Simulation summary

With ωB97M-V/SMD//B3LYP-D4 with no outer waters, we obtain for [Pb(NH₂OH)₂(H₂O)₃]2+ (solvent: water) (roughly square pyramidal, singlet, ligand bound by 1 O on N and 1 amine N, protonated at O on N and amine N; ligand, in any protonation state: hydroxylamine) a Wiberg bond order from Pb to the ligand's O on N of 0.37, a Wiberg bond order from Pb to the ligand's amine N of 0.32, a lowest Wiberg bond order from Pb to water of 0.13 and a highest Wiberg bond order from Pb to water of 0.21.
Calculations on wurtzite Al₀.₆₇Sc₀.₃₃N with substitutional Zn on 12.5% of cations, charge-compensated by N vacancies on 4.17% of the N sublattice (no applied stress, one SQS realization with cell contents Al₂₆Sc₁₆Zn₆N₄₆) with r2SCAN+rVV10 (remark: this method missed its lab check) yield an optical permittivity perpendicular to c of 5.27 and an optical permittivity along c of 5.63.
With LC-ωPBE-D3(BJ)/SMD//B3LYP-D4 with no outer waters, we obtain for the aqueous conversion of [CuI(H2O)4]⁺ (square pyramidal, doublet) to [CuI(H2O)3]⁺ (square planar, doublet) (equation balanced using liquid H2O) (remark: not checked against measurements) a standard Gibbs energy change at 25 °C of 11.4 kJ/mol.
Calculations on Li₂Pd₃B (lithium palladium boride) (#212) (r2SCAN lattice parameters and atomic positions) with r2SCAN + Boltzmann transport with a constant mean free path (remark: not checked against measurements) yield a transverse orbital magnetoresistance Δρ/ρ (averaged over three axes, with field times mean free path at 100 T nm) of 3.3 %, a transverse orbital magnetoresistance Δρ/ρ (averaged over three axes, with field times mean free path at 1000 T nm) of 100 %, a longitudinal orbital magnetoresistance Δρ/ρ (averaged over three axes, with field times mean free path at 100 T nm) of 1.5 % and a longitudinal orbital magnetoresistance Δρ/ρ (averaged over three axes, with field times mean free path at 1000 T nm) of 21 %.
With ωB97X-D3(BJ), we obtain for gaseous NbCl3⁻ (quartet, anion of: niobium trichloride) a Hirshfeld charge on the Nb atom of 0.20 e, a Hirshfeld charge on each Cl atom of -0.40 e, a Hirshfeld spin population on the Nb atom of 2.71 and a Hirshfeld spin population on each Cl atom of 0.10.
With DFT (r2SCAN), we obtain for H trapped at a vacancy in Ag (silver) (#225) (H in 5-fold Ag coordination) a shortest H-Ag distance of 2.05 Å and a distance of H from the nearest ideal Ag site (a vacated one) of 2.02 Å.
Calculations on an In atom (bonded to 6 O; to 5 O without the defect; 2.57 Å from the defect) at interstitial H (charge -1; as a hydroxyl; nearest metals Ga at 2.4 Å, In at 2.6 Å, In at 2.7 Å, Ga at 2.8 Å and Ga at 2.9 Å) in non-crystalline In-Ga oxide of metal composition In:Ga = 1:1 with DFT (r2SCAN) (remark: such values missed their lab check, which had only other elements; a learned potential made the glass; the structure isn't a minimum in HSE06; metals trap two of the electrons, and in HSE06 such forms are almost never as stable as charge +1; includes a lasting rearrangement of the glass) yield a quadrupole coupling C_Q of ¹¹⁵In of -104 MHz and a field-gradient asymmetry η of 0.67.
Calculations on an H atom (neighbours Ga at 1.58 Å (which has 3 O); nearest O at 2.69 and 2.75 Å) at an O vacancy holding one H (charge 0; as H on metal; the missing O was bonded to 2 Ga; nearest metals Ga at 1.6 Å, Ga at 1.9 Å, Ga at 2.6 Å, In at 3.2 Å and Ga at 3.5 Å) in non-crystalline In-Ga oxide of metal composition In:Ga = 1:2 with LAK on r2SCAN geometries (remark: not checked against measurements; a learned potential made the glass; it may ionize in a larger cell; this form is never the stable one in HSE06) yield an isotropic ¹H hyperfine coupling of 164 MHz, a principal ¹H hyperfine value (smallest in size) of 161 MHz, a principal ¹H hyperfine value (middle in size) of 162 MHz and a principal ¹H hyperfine value (largest in size) of 170 MHz.
Calculations on P_Se point defect in suspended monolayer GaSe with r2SCAN+rVV10 (remark: not checked against measurements) yield a formation energy when neutral (from black P and solid Se) of 1.76 eV.
With RPBE, we obtain for a 2-atom W cluster on TiN(111), with a full layer of O in the places of the next N (lowest form found, unreacted with the surface) (remark: the same calculation in r2SCAN+rVV10 missed its lab check; rests on an intact structure that is metastable against reacting with the surface; an idealized termination) a binding energy per atom against isolated adatoms (positive if bound) of 0.07 eV, an energy to detach one atom as an isolated adatom of 0.14 eV, an energy per atom relative to the bulk metal of 4.06 eV and a binding energy per atom against free atoms (positive if bound) of 3.60 eV.
Calculations on the gas-phase dissociative electron attachment e⁻ + SnMeF3 → SnF3 + CH3⁻ with PBE0-D3(BJ)//ωB97X-D3(BJ) (remark: not checked against measurements) yield a thermochemical threshold energy at 0 K of 3.03 eV.
Calculations on Sn diffusion by exchange with a vacancy in CoSi₂ (cobalt disilicide) (#225) (substitutional on the Si site, paired with V_Si) with PBEsol on r2SCAN geometries (remark: not checked against measurements; a structure wasn't relaxed in its final electronic state; the host rearranges differently round the pair and the lone vacancy) yield a solute-vacancy binding energy (positive if they attract) of 0.39 eV.
Calculations on the gas-phase dissociative ionization e⁻ + Ru(EtCp)Me(CO)2 → Ru(EtCp)Me(CO)⁺ + CO + 2 e⁻ with B2GP-PLYP-D3(BJ)//ωB97X-D3(BJ) (remark: not checked against measurements) yield a thermochemical threshold energy at 0 K of 9.43 eV.
Calculations on gaseous IBr (name: iodine monobromide) with binary-encounter-Bethe (BEB) theory on Hartree-Fock orbitals with an ωB97M-V threshold (remark: not checked against measurements) yield an electron-impact ionization rate coefficient (Maxwellian electrons, kT = 2 eV) of 4.5e-16 m³/s, an electron-impact ionization rate coefficient (Maxwellian electrons, kT = 3 eV) of 3.2e-15 m³/s, an electron-impact ionization rate coefficient (Maxwellian electrons, kT = 5 eV) of 1.8e-14 m³/s and an electron-impact ionization rate coefficient (Maxwellian electrons, kT = 10 eV) of 8.1e-14 m³/s.
Calculations on Pt₂Si (diplatinum silicide) (#139) (stoichiometric compound) with r2SCAN + transition-state theory with r2SCAN vibrations (remark: this method missed its lab check on diffusion in compounds; a lower path may exist) yield a Arrhenius activation energy at 300 °C of the net-transport (not tracer) diffusivity of Pt (along c) of 2.99 eV, a log10 of the net-transport (not tracer) diffusivity of Pt in cm²/s at 100 °C (along c) of -41.5, a log10 of the net-transport (not tracer) diffusivity of Pt in cm²/s at 300 °C (along c) of -27.4, a log10 of the net-transport (not tracer) diffusivity of Pt in cm²/s at 400 °C (along c) of -23.5, a prefactor of the net-transport (not tracer) diffusivity of Pt (along c) of 0.07 cm²/s and an activation volume of the net-transport (not tracer) diffusivity of Pt (along c) of 0.84 atomic volumes.
With detailed balance with unit sticking on r2SCAN+rVV10//rev-vdW-DF2, we obtain for MoOBr₂ on β-Mo₂N(001) with both Mo and N atoms in the terminating layer (remark: the same calculation in rev-vdW-DF2 missed its lab check on binding energies; some starts fell apart, so it may be short-lived) a log10 of the desorption rate constant in s⁻¹ (200 °C) of -33.9, a log10 of the desorption rate constant in s⁻¹ (300 °C) of -24.7 and a log10 of the desorption rate constant in s⁻¹ (400 °C) of -18.3.